Computed values

r2SCAN predicts that BiInLa6 [P4/mmm] has an In-site Vzz of -2.00 ×10²¹ V/m², an asymmetry parameter η of the In EFG tensor of 0.00, a size of the In NMR quadrupolar coupling CQ of 37.3 MHz, a highest pure quadrupole resonance frequency of indium of 6.22 MHz, a Bi-site Vzz of -2.41 ×10²¹ V/m² and an asymmetry parameter η of the Bi EFG tensor of 0.00.

r²SCAN shifted to the HSE06 gap predicts that Ga2BaO4 [Cc] has a threshold energy for direct absorption of 1 per micrometer of 4.76 eV, a theoretical absorption onset energy minus bandgap of 0.07 eV, a threshold energy for direct absorption of 10 per micrometer of 5.56 eV, a coefficient of direct absorption for 589 nm light of 0.00 per μm and a maximum theoretical PV efficiency for a 0.5-micrometer-thick absorber (direct absorption only) of 0.0 %.

r2SCAN gives GaRh5Sc4 [P4/mmm] a shear modulus μ of 68.4 GPa, a Young's modulus of 180 GPa, a transverse contraction ratio of 0.31, a density ρ of 7.98 g/cm^3, a bulk modulus of 160 GPa and a Ranganathan–Ostoja-Starzewski anisotropy index of 0.06.

r2SCAN predicts that AlZnPtPd [F-43m] has a dNN(Pd–Zn) of 2.64 angstrom, a dNN(Pt–Al) of 2.64 angstrom and a dNN(Pt–Zn) of 2.64 angstrom.

r2SCAN predicts that TiNpAcO6 [P312] has a m* of holes parallel to the (001) plane of 11 m_e and a hole effective mass along [001] of 31 m_e.

r²SCAN+U+rVV10 predicts that WV2Br12 [C2/m] has an electron effective mass of 1.60 m_e.

r²SCAN+rVV10 predicts that SrCeAsP [R3m] has a theoretical bandgap energy of 0.76 eV.

r²SCAN+rVV10 predicts that N2H6B2F8 [P-1] has a single-crystal elastic constant C11 of 56.5 GPa, a single-crystal elastic constant C12 of 24.2 GPa, a single-crystal elastic constant C13 of 20.1 GPa, a single-crystal elastic constant C22 of 35.9 GPa, a single-crystal elastic constant C23 of 28.0 GPa and a single-crystal elastic constant C33 of 88.1 GPa.

r2SCAN gives Ta4GeP [P4/mcc] a Ta-site Vzz of -15.7 ×10²¹ V/m², an asymmetry parameter η of the Ta EFG tensor of 0.49, a size of the Ta NMR quadrupolar coupling CQ of 1200 MHz, a highest pure quadrupole resonance frequency of tantalum of 251 MHz, a Ge-site Vzz of 11.9 ×10²¹ V/m² and an asymmetry parameter η of the Ge EFG tensor of 0.00.

r²SCAN+rVV10 predicts that FrMnP [P4/nmm] has a theoretical bandgap energy of 0.83 eV.

r²SCAN shifted to the HSE06 gap predicts that IrTlCs2F6 [Fm-3m] has a threshold energy for direct absorption of 10 per micrometer of 6.26 eV, a coefficient of direct absorption for 589 nm light of 0.00 per μm and a maximum theoretical PV efficiency for a 0.5-micrometer-thick absorber (direct absorption only) of 0.0 %.

r2SCAN gives Ni3Mg2Sb [R-3m] a bulk modulus K of 119 GPa.

r2SCAN gives Co2Rh [C2/m] a smallest cobalt–cobalt separation d_min of 2.41 angstrom and a dNN(Co–Rh) of 2.58 angstrom.

r²SCAN+rVV10 gives C16H15AgN4O3S [P-1] an Ag-site Vzz of -15.1 ×10²¹ V/m², an asymmetry parameter η of the Ag EFG tensor of 0.11, a S-site Vzz of -1.06 ×10²¹ V/m², an asymmetry parameter η of the S EFG tensor of 0.48, a size of the S NMR quadrupolar coupling CQ of 1.78 MHz and a highest pure quadrupole resonance frequency of sulfur of 0.925 MHz.

r2SCAN predicts that Zn10Ni2Ca [Fmmm] has a bare intraband plasma frequency ħω_p of 5.08 eV, a lowest principal unscreened plasma frequency of 4.94 eV, an energy of the lowest plasmon mode of 12.46 eV, a −ε1/ε2 at 633 nm of 0.49, a solar absorptance of an opaque sample of 27 % and a visible light transmission (VLT) through a 10 nm film of 20 %.

r2SCAN predicts that Rh5Sc2B2Sb [P4/mbm] has a Sb 5s orbital occupancy per atom of 1.5, a centre of gravity of the occupied Sb 5s states with respect to the Fermi energy of -11.14 eV, a Sb 5p orbital occupancy per atom of 3.3 and a centre of gravity of the occupied Sb 5p states with respect to the Fermi energy of -5.07 eV.

r²SCAN+rVV10 gives PI3 [P-31m] a dNN(P–I) of 2.78 angstrom.

r2SCAN gives aluminogermanate sodalite Al3Na4Ge3O12Cl a theoretical minimum vertical gap between the valence and conduction bands of 4.88 eV.

r2SCAN predicts that Y4NS3 [Cmmm] has a shear modulus μ of 69.8 GPa, a Young's modulus of 172 GPa, a transverse contraction ratio of 0.23, a density ρ of 4.94 g/cm^3, a bulk modulus of 106 GPa and a Ranganathan–Ostoja-Starzewski anisotropy index of 0.57.

r2SCAN predicts that rock salt AlN has an Al 3p orbital occupancy per atom of 0.8, a barycentre of the filled part of the Al 3p band referenced to the valence band edge Ev of -4.49 eV, a N 2p orbital occupancy per atom of 4.6 and a barycentre of the filled part of the N 2p band referenced to the valence band edge Ev of -3.32 eV.

r2SCAN predicts that Y2Zn5Ga3 [P-4m2] has an ε2^inter(0.5 eV) of 41, an ε2^inter(0.75 eV) of 30, an ε2^inter(1 eV) of 21, an ε2^inter(1.25 eV) of 28, an ε2^inter(1.5 eV) of 25 and an ε2^inter(2 eV) of 21.

r2SCAN predicts that AlNi12Cr3 [P4/mmm] has a V/N of 11.0 Å³ per atom.

r²SCAN + SOC gives K3SeO4F [I4/mcm] a r2SCAN band gap with spin-orbit coupling of 4.96 eV.

r2SCAN gives RuTiSi [Pnma] a dNN(Ru–Si) of 2.38 angstrom and a dNN(Ti–Si) of 2.70 angstrom.

r²SCAN+rVV10 predicts that orthorhombic C2Cl6 has an electron effective mass of 2.40 m_e.

r2SCAN gives Sn2Pt2ZrSc [R3m] a plasma frequency ωp of 2.64 eV, an rms Fermi velocity ⟨v_F²⟩^(1/2) of 3.35 ×10⁵ m/s, a ρ·λ of 25.2 ×10⁻¹⁶ Ω m², a min. plasma freq. of 2.28 eV, an ωp,max of 2.80 eV and a ρ × λ (best axis) of 22.0 ×10⁻¹⁶ Ω m².

r2SCAN gives ZnMgSc4 [P4/mmm] an electronic density of states at the Fermi level N(EF) of 0.70 per eV per atom.

r2SCAN predicts that Co8YCa3P8 [P4/mmm] has a single-crystal elastic constant C11 of 280 GPa, a single-crystal elastic constant C12 of 47.0 GPa, a single-crystal elastic constant C13 of 62.4 GPa, a single-crystal elastic constant C33 of 149 GPa, a single-crystal elastic constant C44 of 107 GPa and a single-crystal elastic constant C66 of 96.7 GPa.

r2SCAN gives MgZr6Rh5 [Immm] an ε2^inter(3 eV) of 13 and an ε2^inter(5 eV) of 12.

r2SCAN predicts that Rb2Mg3HgF12 [R-3m] has a Rb-site Vzz of 1.29 ×10²¹ V/m², an asymmetry parameter η of the Rb EFG tensor of 0.00, a size of the Rb NMR quadrupolar coupling CQ of 4.15 MHz, a highest pure quadrupole resonance frequency of rubidium of 2.08 MHz, a Mg-site Vzz of 2.57 ×10²¹ V/m² and an asymmetry parameter η of the Mg EFG tensor of 0.25.

r²SCAN+U gives KNiGa2(PO4)3·2H2O [C2/c] a single-crystal elastic constant C11 of 126 GPa, a single-crystal elastic constant C12 of 43.9 GPa, a single-crystal elastic constant C13 of 52.8 GPa, a single-crystal elastic constant C22 of 111 GPa, a single-crystal elastic constant C23 of 70.5 GPa and a single-crystal elastic constant C33 of 132 GPa.

r2SCAN gives Ga5CuSc [P4/mmm] a single-crystal elastic constant C11 of 145 GPa, a single-crystal elastic constant C12 of 36.0 GPa, a single-crystal elastic constant C13 of 71.0 GPa, a single-crystal elastic constant C33 of 127 GPa, a single-crystal elastic constant C44 of 23.4 GPa and a single-crystal elastic constant C66 of 34.3 GPa.